DFT results

AsP5 (space group Cm, no. 8), freestanding sheet, 1-layer slab by r2SCAN+rVV10 → m_h* (harmonic average over directions) 0.261 m_0
Be2SnSiAs4 (space group I-4) by hybrid DFT (HSE06) → m_h* (harmonic average over directions) 0.208 m_0
FSiSr (space group C2/m, no. 12) by DFT (r2SCAN) → m_h* (harmonic average over directions) 1.061 m_0
Br3Cs4Cu (space group Cmmm, no. 65) by hybrid DFT (HSE06) (remark: doubtful) → m_h* (harmonic average over directions) 2.194 m_0
Cd3Zn2S2Te3 (space group Imm2) by r2SCAN+rVV10 → m_h* (harmonic average over directions) 0.278 m_0
LuO8ScV2 (space group I-4, no. 82) by DFT-PBEsol (remark: doubtful) → m_h* (harmonic average over directions) 1.871 m_0
YBiO2I2 (space group P4mm) by r2SCAN+D3(BJ) → m_h* (harmonic average over directions) 0.648 m_0
Mg4Se5Sn (space group Imm2, no. 44) by r2SCAN+rVV10 (remark: doubtful) → m_h* (harmonic average over directions) 2.431 m_0
Br2Cl2I2Rb2Te (space group C2/m, no. 12) by DFT (r2SCAN) → m_h* (harmonic average over directions) 1.137 m_0, G_H 4.91 GPa, VRH Young's modulus 12.72 GPa, energy relative to the composition-weighted average of Rb2TeBr4I2 and Rb2TeCl4I2 in their I4/m forms -0.145 meV/atom, ν (Hill average) 0.294, polycrystalline longitudinal sound velocity 2.093 km s⁻¹
S4SnZr (space group C2/m, no. 12), freestanding sheet, 1-layer slab by rVV10 → m_h* (harmonic average over directions) 0.476 m_0
O6SbTeTl (space group P312, no. 149) by EV93 → m_h* (harmonic average over directions) 0.833 m_0
Ag6BrClSe6Te2 (space group R3m, no. 160) by DFT-PBEsol → m_h* (harmonic average over directions) 0.711 m_0, energy relative to the composition-weighted average of Ag3TeSe3Br and Ag3TeSe3Cl in their R3m forms -0.227 meV/atom